DFT results

| Formula | Symmetry | Theory | Result |
|---|---|---|---|
| Zr4GaSnC2 | P-6m2 | PET-OMAD-S (machine-learned potential) | C44 82.45 GPa; ν (Hill average) 0.236; longitudinal sound velocity vl (polycrystalline) 5.694 km s⁻¹; speed of sound (shear waves, polycrystal) 3.348 km s⁻¹; elastic-constant Debye temperature TD 429.2 K |
| ZrRh5Al4 | P4/mmm | SevenNet-0 (machine-learned potential) | C44 48.04 GPa; ν (Hill average) 0.390; longitudinal sound velocity vl (polycrystalline) 5.602 km s⁻¹; speed of sound (shear waves, polycrystal) 2.378 km s⁻¹; elastic-constant Debye temperature TD 329.4 K |
| Al1 Si1 Sr1 Zn2 | I4mm, No. 107 | PET-MAD-S 1.6 (machine-learned potential) | C44 49.12 GPa; ν (Hill average) 0.224; longitudinal sound velocity vl (polycrystalline) 5.059 km s⁻¹; speed of sound (shear waves, polycrystal) 3.018 km s⁻¹; elastic-constant Debye temperature TD 368.9 K |
| Bi1 Cd1 K1 | P4/nmm, No. 129 | PET-OMAD-S (machine-learned potential) | C44 9.47 GPa; ν (Hill average) 0.263; longitudinal sound velocity vl (polycrystalline) 2.426 km s⁻¹; speed of sound (shear waves, polycrystal) 1.376 km s⁻¹; elastic-constant Debye temperature TD 142.2 K |
| Co4 Ir1 Ru2 | R3m, No. 160 | MACE-MPA-0 (machine-learned potential) | C44 114.7 GPa; ν (Hill average) 0.268; longitudinal sound velocity vl (polycrystalline) 5.981 km s⁻¹; speed of sound (shear waves, polycrystal) 3.369 km s⁻¹; elastic-constant Debye temperature TD 479.5 K |
| In1 Mg3 Pd2 | P4/mmm, No. 123 | MACE-MPA-0 (machine-learned potential) | C44 35.27 GPa; ν (Hill average) 0.319; longitudinal sound velocity vl (polycrystalline) 3.880 km s⁻¹; speed of sound (shear waves, polycrystal) 2.002 km s⁻¹; elastic-constant Debye temperature TD 252.9 K |
| Al4 C1 N3 V8 | P-3m1, No. 164 | SevenNet-0 (machine-learned potential) | C44 30.69 GPa; ν (Hill average) 0.398 |
| Co1 Ni2 Sn4 | R-3m, No. 166 | PET-OMat-S (machine-learned potential) | C44 60.59 GPa; ν (Hill average) 0.315 |